Calculated properties

monoclinic (P21/c) HfO2 with Mg on 3.12% of the cation sites and Nb on 6.25% of the cation sites, stress-free, one quasi-random Hf29Nb2MgO64 cell
functional: HSE06 on r²SCAN+rVV10 geometries
remark: not checked against measurements
theoretical band gap (counting any defect levels): 4.5 eV

Sn-substituted Pbca ZrO2 (antipolar orthorhombic), Sn/(all cations) = 6.25%, film constrained in plane to the (001) net of the polar phase, biaxially strained by +2%, own lowest-energy orientation, alloy modeled by one Zr30Sn2O64 SQS
functional: HSE06 on r²SCAN+rVV10 geometries
remark: not checked against measurements
theoretical band gap (counting any defect levels): 5.2 eV